formula  symmetry  functional  remark  net magnetization [Bohr magnetons per atom]
Cs2NaTbCl6  Fm-3m  r2SCAN+rVV10  4f moments left out  0.0